| crystal | space group | case | functional | remark | result |
|---|---|---|---|---|---|
| disordered RuO₂/Ru(0001) with 3.8 OH nm⁻², a stand-in for ruthenium's native oxide | - | tricarbonyl(trimethylenemethane)ruthenium adsorbed on a full inhibitor layer of acetic acid (bound by AcOH + OH* → C2H3O2* + H2O; 3.8 per nm²), less one molecule per cell,, cell footprint 1.57 nm² | transition-state theory on rev-vdW-DF2//r2SCAN+rVV10 | not checked against measurements; its electronic state is in doubt; one patch of a glass that a learned potential made; the reference layer relaxed to a lower form; with estimated vibrations | Arrhenius Ea for molecular desorption at 250 °C 0.50 eV; log10 of the molecular desorption rate constant in s⁻¹ at 150 °C 11.6; log10 of the molecular desorption rate constant in s⁻¹ at 250 °C 12.8 |
| bixbyite Y₂O₃ | - | boron on the oxygen site (B_O) | G₀W₀@r2SCAN + r2SCAN relaxation energies | the carriers may be the host's own; a charge may not be stable; the host's gap may be too narrow; not converged with the cell's size; not checked against measurements | (2−/−) defect level above the top of the valence band 5.68 eV |
| stepped Rh(211) with one Rh atom at a depth of 2.2 Å replaced by S | - | relaxed S position: off-site | BEEF-vdW on rescaled rev-vdW-DF2 geometries | the same calculation in rev-vdW-DF2 missed its lab check on pure metals; metastable, as the impurity lies over 1 eV lower away from the site | incorporation energy of S in place of Rh (vs. gaseous H₂S less H₂ for S, crystalline Rh for the removed atom) 0.58 eV |
| amorphous SiO₂ with 4.1 OH/nm² | - | reaction O-[C6H12BO2]* + MoCl5 → O-MoCl4* + [C6H12BO2]Cl at a full inhibitor layer of pinacolborane (bound by HBpin + H* → BC6H12O2* + H2; 2.8 per nm²), less one molecule per cell,, cell footprint 1.45 nm² | HSE06-D3(BJ)//r2SCAN+rVV10 | not checked against measurements; one patch of a glass that a learned potential made; the slab has a lower form | ΔETS (vs. separated reactants) 1.14 eV; activation barrier relative to the adsorbed state 2.03 eV; energy change of reaction from isolated reactants to adsorbed products 0.16 eV; reaction energy between isolated reactants and isolated products 0.77 eV |
| Ir(111) + 1.0 Br nm⁻² (terrace) | - | etch step *Ir + *Br → IrBr(g) (the Ir is an adatom, and takes Br from the terrace), simulation cell with a 1.02 nm² cross-section parallel to the surface | RPBE//r2SCAN+rVV10 | not checked against measurements; its electronic state is in doubt; the open-shell product is less sure | energy change of reaction through to fully separated products 3.63 eV |
| Hf₀.₅Zr₀.₅O₂ (orthorhombic) between TiN(111) contacts | - | O atom (bonded to 2 Zr at 2.14 to 2.37 Å and 2 Hf at 2.14 to 2.15 Å; 3.3 Å from the defect's centre; 3.9 Å into the orthorhombic Hf0.5Zr0.5O2 from the electrode's outer plane that the polarization points away from) at N on O's site (1.4 Å outside the electrode's outer plane that the polarization points away from) in a stack | LAK ΔSCF on r2SCAN geometries | atoms' shifts narrowly missed their lab check; one small model of the interface; the stack's own moments are left out; the shift's zero is unsure by a few tenths of an eV | core-level O 1s binding-energy shift (relative to the mean line 3 to 5.5 Å from the metal in the orthorhombic Hf0.5Zr0.5O2 without the defect) 0.13 eV |
| GaP | F4̄3m | slip by 1/2[11̄0] on the (111) plane, on the shuffle plane, 3% out-of-plane compression, constant-stress work term included | PBEsol on r2SCAN geometries | not checked against measurements | unstable SFE with both in-plane and out-of-plane relaxation 1211 mJ/m² |
| HfZrO₄ | Pc | yttrium on the hafnium site (Y_Hf), spin-polarized, total moment 2 μB at charge state +1 and 1 μB at charge state 0, not the lowest-energy structure but a metastable one at charge state 0 | HISS | the same atoms are lower as another defect; such values missed their lab check | Franck–Condon relaxation energy in charge state +1 after a vertical transition from charge state 0 1.27 eV; Huang–Rhys factor S for relaxation in charge state +1 from the geometry of charge state 0 39; effective vibrational quantum ħΩ at charge +1 along the generalized coordinate Q between charge states +1 and 0 28 meV; Franck–Condon relaxation energy in charge state 0 after a vertical transition from charge state +1 1.43 eV; Huang–Rhys factor S for relaxation in charge state 0 from the geometry of charge state +1 42; effective vibrational quantum ħΩ at charge 0 along the generalized coordinate Q between charge states +1 and 0 30 meV |
| the gas-phase reaction Al(N(CH3)2)F2 → Al(N(CH3)2)F + F | - | - | rev-vdW-DF2//PBE0-D3(BJ) | not checked against measurements | enthalpy of reaction at 298 K 655.0 kJ/mol |
| oxygen vacancy in amorphous In–Zn–O (In:Zn = 1:3) | - | mean of 3 O sites, each with 3 In + 1 Zn nearest neighbours, EF = CBM, against ½O₂ | HSE06 hybrid DFT | a learned potential made the glass; not checked against measurements | E_form, charge state +2 2.22 eV |
| HfO₂ (monoclinic, (001) orientation) between TiN(111) electrode layers | - | Ti atom (bonded to 6 N at 2.09 to 2.19 Å; 2.3 Å into the electrode from the electrode's outer plane) in a stack | PBEsol ΔSCF on r2SCAN geometries | atoms' shifts narrowly missed their lab check; one small model of the interface | Ti 2p3/2 binding energy relative to the Fermi level, calibrated to one measured line 455.62 eV; Ti 2p binding energy shift relative to the average peak position in the electrode interior -0.02 eV; initial-state component of the titanium 2p chemical shift from the mean peak position inside the electrode -0.02 eV; final-state contribution to the Ti 2p core-level shift relative to the mean line inside the electrode 0.00 eV |
| LaPtGa | Pnma | r2SCAN-optimized geometry with lattice parameters b < a < c | r2SCAN + Boltzmann transport with a constant mean free path | this method missed its lab check; the mean Hall coefficient's sign depends on the scattering that is assumed; the bands' parts of the mean Hall coefficient nearly cancel, so unequal scattering could change even its sign | ordinary low-field Hall coefficient RH for B ∥ a at 295 K (negative for electrons) -0.844 ×10⁻¹⁰ m³/C; ordinary low-field Hall coefficient RH for B ∥ b at 295 K (negative for electrons) -2.58 ×10⁻¹⁰ m³/C; low-field ordinary RH (295 K, H ∥ c) -1.65 ×10⁻¹⁰ m³/C; orientationally averaged weak-field ordinary Hall coefficient at 295 K -1.69 ×10⁻¹⁰ m³/C |
| gaseous GaEt | - | name: ethylgallium | r2SCAN-D4//ωB97X-D3(BJ) | this method's mean absolute error is over its lab check's limit | vertical ionisation energy (VIE) 7.48 eV |
| the aqueous cleavage of the Si-Si bond of SiH2(OH)-Si(OH)3 (a cluster model of silicon) by HF2⁻ | - | 3 further explicit waters, etchant at 1 mol/L, associative path | r2SCAN-D4/SMD//B3LYP-D4 | this method missed its lab check | ΔG(INT3) vs. separated reactants (bond broken, new group on the center, 25 °C) 58.9 kJ/mol; Gibbs energy of the fourth intermediate relative to the separated reactants (with the bond broken and a new group on the center, 25 °C) 59.5 kJ/mol; ΔG(TS5) vs. separated reactants (2 H transfers, 25 °C) 45.0 kJ/mol; ΔG(separated reactants → product complex) at 25 °C -143.3 kJ/mol |
| N(CH₃)₂ overlayer on Al₃Sc(111) with both Al and Sc exposed | - | 1.16 nm² of surface per periodic cell | rev-vdW-DF2 | not checked against measurements; the surface itself rearranges; at best metastable in rev-vdW-DF2; may be far too high, as forms that rebuild the surface were set aside | Ē_f per adsorbate (θ = 6.9 nm⁻², zero of energy: CH₄(g), NH₃(g), H₂(g)) 1.85 eV |
| the gas-phase reaction SiH3Et → SiH3 + Et | - | - | a collision-limit estimate on PBE0-D3(BJ) | not checked against measurements | upper bound on log10(k∞/s⁻¹) at 200 °C -18.2; upper bound on log10(k∞/s⁻¹) at 300 °C -11.7; upper bound on log10(k∞/s⁻¹) at 400 °C -7.2 |
| TiN(111) with a full monolayer of O at the next-layer N lattice sites and 1/3 ML H bonded to O | - | MoF6 adsorbed, cell footprint 0.93 nm² | r2SCAN+rVV10 | includes a rearrangement of the surface | shift in the slab cell's dipole moment caused by adsorption (positive end towards vacuum counted as positive) -1.17 e Å; work-function shift on adsorption 2.27 eV; vibrational zero-point term in the adsorption energy 0.00 eV; entropy change on adsorption (harmonic approximation, 250 °C, 1 bar) -162 J/(mol K) |
| gas-phase reaction Al(N(CH3)2)2(iPr-amd) → Al(CH3CH(CH3)NC(CH2)NCH(CH3)CH3)(N(CH3)2) + HN(CH3)2 | - | iPr-amd: N,N'-diisopropylacetamidinate | r2SCAN-D4//PBE0-D3(BJ) | not checked against measurements | enthalpy of reaction at 298 K 233.1 kJ/mol |
| wurtzite GaN | P6₃mc | fluorine on the nitrogen site (F_N), charge state 0, off-center F resembling a vacancy-interstitial pair, directional average | r2SCAN + T-matrix and Boltzmann transport | this method missed its lab check; rough, as it's largely extrapolated to long waves; rough, as an atom is too loosely held to be harmonic | kL (300 K, defect conc. 1e21 cm⁻³) 21.9 W/(m·K) |
| freestanding ZrO₂ membrane with (001) faces and 6 cation layers, derived from the tetragonal P42/nmc polymorph | - | orientation given for a 3.6 × 3.6 × 5.2 Å bulk cell, 1 × 2 nitrogen atoms replacing 1 × 3 oxygen atoms per 26 Å² cell on each face | r2SCAN+rVV10 | not checked against measurements; it may have no barrier to the lower form; only metastable | percentage change from bulk in the separation of cation layers 1 and 2 (labelled from the surface inwards, mean of upper and lower faces) -9.7 %; percentage change from bulk in the separation of cation layers 2 and 3 (labelled from the surface inwards, mean of upper and lower faces) 0.0 %; percentage change from bulk in the separation of cation layers 3 and 4 (labelled from the surface inwards, mean of upper and lower faces) -0.1 % |
| RhAl(110) surface, CsCl prototype, beneath a thin Si₃N₄ film quenched from the melt | - | layer areal density 49 atoms/nm², average of 2 samples, 100 Å² in-plane cell | LAK + Boltzmann transport | the same calculation in r2SCAN missed its lab check on pure metals; a learned potential made the layer; a wider cell would probably scatter more | 1 − p, with p the Fuchs specularity parameter (0 for specular reflection) 0.586; surface-scattering contribution to the resistivity–thickness product per surface, thick-film limit, averaged over current directions 17.17 μΩ cm nm; surface-scattering contribution to the resistivity–thickness product per surface, thick-film limit, current along [001] 21.24 μΩ cm nm; surface-scattering contribution to the resistivity–thickness product per surface, thick-film limit, current along [11̄0] 13.22 μΩ cm nm |
| unsupported (001) thin film of I41/amd anatase TiO₂ with a thickness of 6 metal-atom layers | - | under +2% biaxial strain, clean surfaces | r2SCAN on r2SCAN+rVV10 geometries | not checked against measurements | surface energy γ (mean of both faces, relative to the equally strained crystal) 1.2 J/m^2; magnitude of the vacuum potential step across the slab 0.00 eV |
| CH₃CCHC(ads) → CH₂CCHC(ads) + H(ads) on NiSi(111) with mixed Ni/Si termination | - | - | harmonic transition-state theory on RPBE//rev-vdW-DF2 | - | log10 of the forward rate constant in s⁻¹ at 200 °C -3.3; log10 of the forward rate constant in s⁻¹ at 300 °C -0.7; log10 of the forward rate constant in s⁻¹ at 400 °C 1.2; log10 of the reverse reaction rate per site in s⁻¹ at unit coverages and 300 °C 2.9 |
| elementary step CH₂NH₂* + * → CH₂NH* + H* on Al₃Ta(110) with Al termination | - | - | harmonic transition-state theory on r2SCAN+rVV10//rev-vdW-DF2 | the same calculation in rev-vdW-DF2 missed its lab check on barriers | log10 of the forward rate constant in s⁻¹ at 200 °C 2.0; log10 of the forward rate constant in s⁻¹ at 300 °C 4.0; log10 of the forward rate constant in s⁻¹ at 400 °C 5.3; log10 of the reverse reaction rate per site in s⁻¹ at unit coverages and 300 °C 8.8 |